{"formula": "gaseous YCp2(NEt2)", "xc": "PBE0-D3(BJ)", "closest Y-C separation between the central atom and its ligands [Å]": 2.646, "d_max(Y-C), center to ligand [Å]": 2.676, "Y-N bond distance, center to ligand [Å]": 2.178, "IAO charge on the central Y [e]": 1.26, "q(Y) of the central atom from Bader analysis [e]": 2.01}
{"formula": "Na2CdPb", "sg": "F-43m, #216", "xc": "RPBE + Boltzmann transport with electron-phonon scattering", "remark": "the same calculation in r2SCAN missed its lab check on Hall coefficients for a constant mean free path", "ordinary low-field Hall coefficient RH at 295 K (negative for electrons) [×10⁻¹⁰ m³/C]": -16.5, "μ_Hall (T = 295 K, e-ph scattering only) [cm2/V·s]": 41}
{"formula": "an adlayer of NH on N/Ti-terminated TiN(100)", "case": "1.07 nm² cell", "xc": "optB88-vdW//rev-vdW-DF2", "remark": "not checked against measurements; the surface itself rearranges", "mean reaction energy per adsorbate for forming the adlayer from NH3(g) and H2(g), at 8.4 nm⁻² [eV]": 0.78, "mean reaction energy per adsorbate for forming the adlayer from NH3(g) and H2(g), at 9.3 nm⁻² [eV]": 0.82}
{"formula": "amorphous SiO2 with 4.1 OH per nm²", "case": "Al atom (in AlCl2; bonded to 2 Cl, and to 2 O of the surface) of the adsorbed product of the step O-H* + AlCl3 → O-AlCl2* + HCl, coverage 0.69 per nm²", "xc": "PBEsol ΔSCF on r2SCAN+rVV10 geometries", "remark": "not checked against measurements; one small patch, and a learned potential made the glass; the surface is metastable, as it has a lower form; the product may have lower forms", "Al 2p3/2 core-level shift with respect to Al bound to 3 Cl atoms in gaseous AlCl3 [eV]": -1.83}
{"formula": "dissociation of gaseous Co(CO)(NO)(N2) into Co(NO)(N2) and CO", "xc": "B2GP-PLYP-D3(BJ)//ωB97X-D3(BJ)", "remark": "not checked against measurements", "bond strength (BDE, 0 K) [eV]": 1.49}
{"formula": "reaction Al(N(CH3)2)(Me-amd)* → Al(Me-amd)* + N(CH3)2* on Al-terminated RuAl(100)", "case": "Me-amd: N,N'-dimethylacetamidinate", "xc": "r2SCAN+rVV10//rev-vdW-DF2", "remark": "the same calculation in rev-vdW-DF2 missed its lab check", "forward barrier Ea,fwd, referenced to the adsorbed reactant [eV]": 1.12}
{"formula": "wz-AlN:Mg,Ge with 4.17% Mg and 4.17% Ge as percentages of all cation sites", "case": "zero external stress, random alloy modelled by one Al44Mg2Ge2N48 SQS", "xc": "DFT-PBEsol", "c-axis longitudinal speed of sound under open-circuit conditions [km/s]": 10.53}
{"formula": "HfZrO4", "sg": "Pc, #7", "case": "point defect H_i, polar orthorhombic phase, Hf and Zr in alternate (001) planes, charge 0, spin 1/2, about C1 symmetry, nucleus: Zr with 7 O at 2.05 to 2.25 Å, 3.53 Å from the atom with the most spin", "xc": "DD-PBE0 on HSE06 geometries", "remark": "not checked against measurements; this charge is never the stable one", "e²qQ/h (⁹¹Zr) [MHz]": -21.5}
{"formula": "clean silicon (001) 2×1 surface under an equibiaxial in-plane strain of −3.0%", "case": "reaction SiHCl3(g) → SiHCl2* + Cl* (dissociative adsorption; the two halves go to the two atoms of one dimer) at whichever two nearby dimer atoms give the lowest path (bare Si and bare Si), A = 2.22 nm² per surface cell", "xc": "rev-vdW-DF2//r2SCAN+rVV10", "remark": "r2SCAN+rVV10 missed its lab check on barriers", "activation barrier relative to the adsorbed state [eV]": 0.21, "ΔE‡ measured from the infinitely separated reactants [eV]": -0.20, "activation energy for the back reaction [eV]": 2.05, "effective energy barrier (largest climb from any state to any later state on the path) [eV]": 0.21}
{"formula": "P-4m2 phase of Si3Ge with antimony substituted for 0.694% of its silicon atoms (2.5×10²⁰ dopants per cm³)", "case": "ordered alloy, periodic array of neutral dopants, site beside 2 Si and 2 Ge, at the undoped r2SCAN lattice, site symmetry mm2, no spin-orbit coupling", "xc": "TASK on r2SCAN geometries", "remark": "the same calculation in HSE06 missed its lab check; another form is close in energy, and other methods may prefer it; the sampled k-points may miss some valleys", "optical mass of the pristine host at the same free-electron density with compensating jellium [mₑ]": 0.446, "unscreened plasma frequency of the undoped host with the same number of electrons in a jellium background [eV]": 0.881}
{"formula": "bare GaAs(110) surface", "case": "reaction PH3(g) → PH2* + H* (dissociative adsorption; PH2 goes to the Ga atom and H to the As atom) at two top atoms that surface each other across a trough (bare Ga and bare As), A = 1.35 nm² per surface cell", "xc": "RPBE//r2SCAN+rVV10", "remark": "r2SCAN+rVV10 missed its lab check on barriers", "activation barrier relative to the adsorbed state [eV]": 0.66, "ΔE‡ measured from the infinitely separated reactants [eV]": 0.48, "activation energy for the back reaction [eV]": 0.17}
{"formula": "AlBr3 adsorbed on Al/Sc-terminated Al3Sc(111)", "xc": "r2SCAN+rVV10//rev-vdW-DF2", "remark": "the same calculation in rev-vdW-DF2 missed its lab check on binding energies", "harmonic Gibbs free energy of adsorption at 10 Pa and 200 °C [eV]": -0.83, "harmonic Gibbs free energy of adsorption at 10 Pa and 300 °C [eV]": -0.58, "harmonic Gibbs free energy of adsorption at 10 Pa and 400 °C [eV]": -0.34}
{"formula": "Al", "sg": "Fm-3m, #225", "case": "cobalt replacing aluminum at the intrinsic stacking fault on the (111) plane", "xc": "DFT (r2SCAN)", "remark": "this method missed its lab check; the reference site may not be converged", "change in fault energy per 1% of sites, estimated for a dilute random solid solution [mJ/m²]": 6.1}
{"formula": "amorphous InGaZnO4 (cooled at 3 K/ps)", "case": "In atom (bonded to 5 O at 2.03 to 2.22 Å), defect-free, quenched sample 2", "xc": "HSE06 on r2SCAN geometries", "remark": "such values missed their lab check, which had only other elements; a learned potential made the glass", "¹¹⁵In quadrupole coupling C_Q (eQV_zz/h) [MHz]": -129}
{"formula": "hydroxyl-terminated β-Ga2O3(010), 5.8 terminal OH and 5.8 bridging OH per nm²", "case": "reaction (O)2GaMe* + H2O → (O)2Ga(OH)* + CH4 (co-reactant's ligand exchange; following O-H* + GaMe3 → O-GaMe2* + CH4 and then O-H* + O-GaMe2* → (O)2GaMe* + CH4; the grafted Ga is bonded to two O and two OH of the surface), A = 1.37 nm² per surface cell", "xc": "transition-state theory on ωB97M-V//r2SCAN+rVV10", "remark": "r2SCAN+rVV10 missed its lab check on barriers; a higher saddle may lie on the way; a lower path may exist; the barrier may be largely the molecule's release from another site", "log₁₀ of the first-order rate constant for reaction from the adsorbed state, in s⁻¹, at 400 °C": 1.4}
{"formula": "AlN(0001), with NH2 on three in four of the top Al atoms and NH3 on the rest", "case": "reaction N-H* + Hf(MeCp)2Me(OMe) → N-Hf(MeCp)2(OMe)* + CH4 (Hf(MeCp)2Me(OMe) = methoxo(methyl)bis(methylcyclopentadienyl)hafnium), 1.00 nm² cell", "xc": "HSE06-D3(BJ)//r2SCAN+rVV10", "remark": "not checked against measurements; the polar slab has an unscreened field", "reaction energy to the adsorbed products, relative to the separated reactants [eV]": -0.19, "reaction energy from the separated reactants to the separated products [eV]": 0.07, "annealed-surface reaction energy, separated reactants to separated products [eV]": -0.05, "reaction energy for desorption of the gaseous product [eV]": 0.26}
{"formula": "polar o-phase (Pca21) HfO2 containing uncompensated O vacancies at a site concentration of 1.56%", "case": "(111)-oriented film, -2% biaxial strain, Hf32O63 supercell", "xc": "r2SCAN+rVV10", "remark": "not checked against measurements", "mean static relative permittivity at constant strain": 20.0, "εzz^S (static, z along the film normal)": 21.4, "⟨ε∞⟩": 4.91, "εa at fixed strain (static, long axis)": 17.9, "static dielectric tensor component ε22 at constant strain": 21.4, "low-frequency dielectric constant along [001], the polar axis, at constant strain": 20.7}
{"formula": "gas-phase reaction Pb(OiPr)2 → PbH(OiPr) + Me2CO", "xc": "CCSD(T)//PBE0-D3(BJ)", "remark": "not checked against measurements", "ΔH(298 K) of reaction [kJ/mol]": 117.1}
{"formula": "the reaction NH3* + F* → NH2* + HF* on Si-terminated C54-TiSi2(111)", "xc": "harmonic transition-state theory on RPBE//rev-vdW-DF2", "log10 of the forward rate constant in site⁻¹ s⁻¹ at 200 °C and unit coverages": 4.1, "log10 of the forward rate constant in site⁻¹ s⁻¹ at 300 °C and unit coverages": 5.5, "log10 of the forward rate constant in site⁻¹ s⁻¹ at 400 °C and unit coverages": 6.5, "log₁₀(k_−1/s⁻¹), reverse step, per site with θ = 1 for each reacting adsorbate, T = 300 °C": 11.3}
{"formula": "monoclinic Hf0.5Zr0.5O2, space group P21/c, doped with yttrium (12.5% of cation sites) and containing 3.12% compensating oxygen vacancies", "case": "εxx = εyy = +2% referred to the polar phase's (001) plane, this phase's own lowest-energy orientation, one SQS realization, Hf14Zr14Y4O62", "xc": "HSE06 on r2SCAN+rVV10 geometries", "remark": "not checked against measurements", "computed electronic band gap (counting any defect levels) [eV]": 5.2}
{"formula": "amorphous Al2O3 with 7.2 OH/nm²", "case": "reaction [C5H7O2]* + Mo(NMe2)4 → NMe2* + [C5H7O2]Mo(NMe2)3* (Mo(NMe2)4 = tetrakis(dimethylamido)molybdenum) at a full inhibitor layer of acetylacetone (enol) (bound by Hacac + OH* → C5H7O2* + H2O; 3.6 per nm²), A = 1.11 nm² per cell", "xc": "r2SCAN+rVV10", "remark": "not checked against measurements; in the adsorbed product the ligand only bridges to the surface; one patch of a glass that a learned potential made; the slab has a lower form", "reaction energy to the adsorbed products, relative to the separated reactants [eV]": 1.42}
{"formula": "gas-phase reaction TaF4Br → TaF3Br + F", "xc": "PBE0-D3(BJ)", "d(Ta-F) to the leaving ligand in the reactant [Å]": 1.871, "total Wiberg-Mayer bond order to the leaving ligand": 0.81, "relaxed force constant (1/compliance constant) of the scissile bond [N/m]": 447, "q_Bader(leaving ligand) in the reactant [e]": -0.67, "De (frozen fragment geometries) [kJ/mol]": 636}
{"formula": "pair of neutral Mg and Ba atoms in vacuum", "case": "lowest-energy spin-unrestricted solution found", "xc": "scalar-relativistic r2SCAN", "spin-squared expectation value ⟨S²⟩ at 1.1 Å": 2.38, "spin-squared expectation value ⟨S²⟩ at 1.2 Å": 2.19, "spin-squared expectation value ⟨S²⟩ at 1.3 Å": 2.05, "spin-squared expectation value ⟨S²⟩ at 1.4 Å": 2.05, "spin-squared expectation value ⟨S²⟩ at 1.5 Å": 2.06, "spin-squared expectation value ⟨S²⟩ at 1.6 Å": 2.06}
{"formula": "lutetium-doped AlN, rocksalt phase, doping level 50% of cation sites", "case": "zero external stress, random alloy modelled by one Al24Lu24N48 SQS", "xc": "DFT-PBEsol", "remark": "not checked against measurements", "unit-cell edge length a [Å]": 4.450}
{"formula": "pristine amorphous HfO2 surface", "case": "reaction Hf* + 2 Ga(CH3)3(g) → [2 Ga in Hf's place, with 2 CH3 adsorbed]* + Hf(CH3)4(g) at a top Hf atom (originally bonded to 5 O), surface area of 1.19 nm² per cell", "xc": "HSE06-D3(BJ)//r2SCAN+rVV10", "remark": "not checked against measurements; one patch of a glass that a learned potential made; the new atom lies far from the old one's site", "calculated reaction energy of the conversion reaction [eV]": 1.75}
{"formula": "(2×4) mixed-dimer phase of the bare InP(001) surface", "case": "reaction GaCl3(g) → GaCl2* + Cl* (dissociative adsorption; GaCl2 goes to the P atom and Cl to the In atom) at the two atoms of one dimer (bare In and bare P), A = 2.77 nm² per surface cell", "xc": "ωB97M-V//r2SCAN+rVV10", "remark": "r2SCAN+rVV10 missed its lab check on barriers; the saddle may be that of another motion", "activation barrier relative to the adsorbed state [eV]": 0.40, "ΔE‡ measured from the infinitely separated reactants [eV]": -1.72, "activation energy for the back reaction [eV]": 0.01, "effective energy barrier (largest climb from any state to any later state on the path) [eV]": 0.40}
{"formula": "Si dangling bond back-bonded to two O atoms and one Si atom near the SiO2/Si0.75Ge0.25(110) interface (Si0.75Ge0.25 strained to Si)", "case": "1.4 Å into the amorphous SiO2 from interface 1, total charge 0, reaction: Si-H + H2O → Si-OH + H2", "xc": "HISS + transition-state theory with a kT/h prefactor", "remark": "one path at one site in one model; not checked against measurements", "log10 of the zero-point-energy-corrected forward reaction frequency in Hz (s⁻¹) at 125 °C": -8.8, "log10 of the zero-point-energy-corrected forward reaction frequency in Hz (s⁻¹) at 400 °C": 0.3}
{"formula": "alpha-GeTe", "case": "point defect K_Ge", "xc": "r2SCAN+rVV10", "distance between K and its nearest neighbor Te in the -1 charge state [Å]": 3.18, "magnitude of the K displacement from its lattice site for defect charge -1 [Å]": 0.24}
{"formula": "pair of neutral Fe and Ga atoms in vacuum", "case": "lowest state found, referenced to the free atoms", "xc": "scalar-relativistic LDA", "remark": "not checked against measurements", "interaction energy ΔE_int at 0.25 Å [eV]": 8495.7, "interaction energy ΔE_int at 0.3 Å [eV]": 5508.5, "interaction energy ΔE_int at 0.35 Å [eV]": 3782.1, "interaction energy ΔE_int at 0.4 Å [eV]": 2580.5, "interaction energy ΔE_int at 0.45 Å [eV]": 1771.5, "interaction energy ΔE_int at 0.5 Å [eV]": 1249.0}
{"formula": "Cl/Si(001)-(2×1)", "case": "neutral N atom on Si's site, A = 2.36 nm² per surface cell", "xc": "r2SCAN+rVV10", "remark": "includes a rearrangement of the surface; the dopant has lost some of that site's bonds", "average nitrogen–host bond length in the first atomic layer of the surface [Å]": 1.80, "⟨d(N–host)⟩ for N in atomic layer 2 [Å]": 1.81}
{"formula": "MoC", "sg": "P-6m2, #187", "case": "cobalt diffusion by exchange with a vacancy, replacing carbon, with a carbon-site vacancy as its partner", "xc": "optB86b-vdW on r2SCAN geometries", "remark": "not checked against measurements; activation energies built on it missed their lab check", "migration energy along [110] [eV]": 2.35, "upper bound on Em for in-plane migration in (001) [eV]": 2.46, "upper bound on the barrier to 3D long-range migration, Em [eV]": 3.98, "maximum saddle-point energy of the dopant-moving jumps, with the lowest dopant–vacancy pair as zero [eV]": 2.35}
{"formula": "Cl-adsorbed Pt(111) (θ = 11.2 Cl/nm², initially adsorbate-free surface)", "case": "reaction Cl(g) → Cl(surface), surface area of 0.80 nm² per cell", "xc": "rev-vdW-DF2//r2SCAN+rVV10", "remark": "r2SCAN+rVV10 missed its lab check; a rebuilt layer, which a real surface needn't reach; r2SCAN+rVV10's magnetism here may be an artefact", "average reaction energy from zero to this coverage [eV]": -2.54}